Simulation summary

crystal  symmetry  case  functional  remark  result
(11-20)-oriented rhombohedral In2CoNiSb2 surface  R3m  4.3 Å thick  DFT-r2SCAN  -  calculated band gap E_g 0.00 eV
(110)-oriented fluorite-type PtSn2 surface  -  6.8 Å thick  DFT-PBEsol  -  DOS within ~0.2 eV of E_F 0.631 states/eV per atom
orthorhombic IrNi6Cu3Ag2  Immm  -  DFT-PBEsol  -  total magnetic moment per atom 0.17 μ_B/atom
hexagonal Ba5Ga2Al3Sn  P-6m2  neutral v_Sn, relative to the pure elements, supercell of 44 atoms  r2SCAN+SOC  doubtful: it includes the strain energy of another functional's geometry  formation enthalpy 2.38 eV
(110)-oriented tetragonal TiMoN surface  I4_1md  4.4 Å thick  DFT-PBEsol  -  E_vac − E_F 3.71 eV
HfPd2Au  P4/mmm  (110) surface, 7.3 Å film  r2SCAN+SOC  -  DOS within ~0.2 eV of E_F 0.428 states/eV per atom
(001)-oriented monoclinic gallium vanadate surface  C2/m  12.4 Å thick  r2SCAN+D3(BJ)-ATM  -  electron affinity (EA) 4.84 eV
(10-10)-oriented hexagonal Pd6SnSb2 surface  P-62m  6.4 Å thick  DFT-PBEsol  -  DOS within ~0.2 eV of E_F 0.510 states/eV per atom
(001)-oriented orthorhombic AuAg3 surface  Cmcm  9.4 Å thick  DFT-r2SCAN  -  DOS within ~0.2 eV of E_F 0.241 states/eV per atom
Sn3S5Se  -  Bi_S (site 2 of 2) in a sheet, 1 of 20 replaced  DFT-PBEsol  doubtful  E_vac − E_F 5.54 eV
Mn3Fe4  C2/m  (100) surface, 8.0 Å film  DFT-r2SCAN  doubtful  E_vac − E_F 4.02 eV
Zr3Se4Te2  -  S_Te in a sheet, x_S = 25%  TASK  -  ionisation energy 5.47 eV
Zn4SnGeO8  C2/m  neutral O vacancy (next to 1 Ge and 3 Zn), 28-atom cell, from the pure elements  DFT-PBEsol  -  formation enthalpy 4.11 eV
MgPb2SSe2  P3m1  (11-20) surface, 4.1 Å film  sX-LDA  -  calculated band gap E_g 2.55 eV
tetragonal YPtAu2  I-4m2  neutral Y_Au (site 2 of 2), relative to the pure elements, supercell of 36 atoms  r2SCAN-L  doubtful: it includes the strain energy of another functional's geometry  formation enthalpy -0.03 eV
ScInGa2N4  C2/m  (010) surface, 4.7 Å film  DFT-PBEsol  -  γ_surf 2.17 J m⁻²